Computed values

* Si(111), with one H on each top Si atom, etch step (*Si)GeH2F + HF(g) → *SiH + GeH2F2(g) (HF breaking the last Ge-Si back bond), 1.15 nm² cell: r2SCAN+rVV10 bond distance of the new Si–H bond in the final state 1.50 Å